DFT results

| compound | space group | system | method | theoretical band-gap energy [eV] | measured |
|---|---|---|---|---|---|
| Al3In5P4Sb4 | R3m | at the lattice parameters of In5Al3As4Sb4 | PBEsol+D3(BJ) | 0.00 | - |
| NbZrSe3Te | Pm | -3% biaxial strain parallel to (001) | MS-PBEl | 0.00 | - |
| MgCdHg2Se4 | P-1 | - | LC-ωPBE | 6.62 | - |
| AlB2-type tantalum diboride | P6/mmm | shear strain of +3.6% between the [0001] and [11-20] directions | HSE06 | 0.00 | unstrained TaB2 (P6/mmm): band gap 0 eV (metallic, no gap) |
| orthorhombic CV2 | - | - | r²SCAN+rVV10 | 0.00 | VC0.5 (alloy, orthorhombic, Pbcn): band gap 0 eV (a metal, no gap) |
| AgCu2Ga5 | Cm | - | rev-vdW-DF2 | 0.00 | - |
| PbPt5P | P4/mmm | +2.4% biaxial strain parallel to (110), zero out-of-plane strain | rev-vdW-DF2 | 0.00 | - |
| Cu3YLa2O6 | C2/m | - | LDA | 2.49 | - |